First-principles data

## gaseous Te(tBu), name: (tert-butyl)tellurium
ωB97M-V without VV10//ωB97X-D3(BJ) results
dipole moment: 1.57 D

## gaseous Li(OiPr)
PBE0-D3(BJ) results
dipole moment: 5.45 D
HOMO energy: -5.78 eV
theoretical HOMO-LUMO gap: 4.75 eV
zero-point energy: 256.9 kJ/mol
standard entropy at 298 K: 321 J/(mol K)
harmonic wavenumber of the strongest infrared band: 1283 cm-1

## gaseous SiH2(NMe2), name: (dimethylamido)dihydridosilicon
ωB97M-V without VV10//ωB97X-D3(BJ) results
dipole moment: 1.60 D

## free pair of neutral hydrogen and indium atoms, sign convention: + for a positive In end, state: lowest found
scalar-relativistic r²SCAN results
dipole moment (0.05 Å apart): -0.08 D
dipole moment (0.07 Å apart): -0.05 D
dipole moment (0.1 Å apart): -0.03 D
dipole moment (0.125 Å apart): -0.04 D
dipole moment (0.15 Å apart): -0.04 D
dipole moment (0.2 Å apart): -0.04 D

## free pair of neutral sulfur and molybdenum atoms, sign convention: + for a positive Mo end, state: lowest found
scalar-relativistic r²SCAN results
dipole moment (1.8 Å apart): 2.28 D
dipole moment (2 Å apart): 3.33 D

## gaseous Rh(C2H4)2(CH3)
ωB97X-D3(BJ) results
dipole moment: 0.88 D

## gaseous In(OMe)2, name: dimethoxoindium
ωB97M-V without VV10//ωB97X-D3(BJ) results
dipole moment: 2.87 D

## free pair of neutral sulfur and krypton atoms, sign convention: + for a positive Kr end, state: lowest found
scalar-relativistic r²SCAN results
dipole moment (0.2 Å apart): -1.07 D
dipole moment (0.25 Å apart): -2.64 D
dipole moment (0.3 Å apart): -2.59 D
dipole moment (0.35 Å apart): -1.31 D
dipole moment (0.4 Å apart): -1.14 D
dipole moment (0.45 Å apart): 0.05 D